Simulation summary

| Compound | Space group | Case | Method | Remark | Result |
|---|---|---|---|---|---|
| gas-phase reaction Ti(CH3O)2Cl2 + CH3OH → Ti(CH3O)3Cl + HCl | - | - | ωB97X-D3(BJ) | - | reaction entropy at 298 K and 1 bar -21.8 J/(mol K); zero-point contribution to the reaction enthalpy -10.9 kJ/mol |
| rutile germanium dioxide | P42/mnm, no. 136 | Al substitutional on Ge adjacent to a Si substitutional on Ge, charge -1, C2v symmetry, atom: the defect's Al, with 6 O as neighbours | r2SCAN meta-GGA | - | single-atom (Einstein) wavenumber (stiffest axis, with all other atoms held) 508 cm-1; single-atom (Einstein) wavenumber (middle axis, with all other atoms held) 415 cm-1; single-atom (Einstein) wavenumber (softest axis, with all other atoms held) 407 cm-1 |
| interstitial O in amorphous In-Ga-Zn-O with an In:Ga:Zn atomic ratio of 2:1:3 | - | mean over sites | DD-PBE0 + transition-state theory with r²SCAN prefactors | a learned potential made the glass; not checked against measurements; it may sooner change its charge at some sites; a lower hop is often missed | log10 of the lowest-barrier hop's rate per second (charge -2, the spare oxide ion moves on, at 100 °C) -0.3; log10 of the lowest-barrier hop's rate per second (charge -2, the spare oxide ion moves on, at 250 °C) 3.5; log10 of the lowest-barrier hop's rate per second (charge -2, the spare oxide ion moves on, at 400 °C) 5.6 |
| diamond-cubic germanium | - | interstitial P, charge -1 | HSE06 hybrid DFT | rough, as its electronic state depends on the k-points | distance from P to Ge (the 2 nearest Ge) 2.22 Å; distance from P to Ge (the 3rd to 4th nearest Ge) 2.74 Å; distance from P to Ge (the 5th to 6th nearest Ge) 2.97 Å |
| hydroxylated hexagonal La2O3(0001), with 10.0 OH per nm² | - | C atom (in C4H10AlO; bonded to 3 H and C; one of 2 alike) of the adsorbed product of the step O-H* + AlMe2(OiPr) → O-AlMe(OiPr)* + CH4, coverage 0.83 per nm² | r²SCAN ΔSCF on r²SCAN+rVV10 geometries | its lab check passed, but had no case like this; one of several forms of this termination; the surface is metastable, as it has a lower form; the product may have lower forms; a little less sure, as it converged slowly | core-level C 1s binding energy (from the vacuum level of the adsorbate-free surface, calibrated to one measured line) 288.98 eV |
| CoCp2 adsorbed on bare AlN(10-10) | - | coverage 1.08 per nm², intact | rev-vdW-DF2//r²SCAN+rVV10 | not checked against measurements; partly dissociated, with a bond stretched by over 18%; at best metastable, as a reacted form is lower in r2SCAN+rVV10 | adsorption energy (negative if bound) -1.76 eV |
| ZnF2(110) + 1 ZnF2 unit | - | ligand transfer F* + HCl → Cl* + HF, which hands Cl to the added Zn atom (originally bonded to 5 F), 1.65 nm² cell | RPBE//r²SCAN+rVV10 | not checked against measurements | energy of the most strongly bound state found (relative to the separated reactants) -1.11 eV |
| the gas-phase dissociation ZrH(vinyl)3⁺ (rearranged) → Zr(vinyl)3 + H⁺ | - | - | ωB97M-V//ωB97X-D3(BJ) | not checked against measurements | dissociation energy at 0 K 10.58 eV |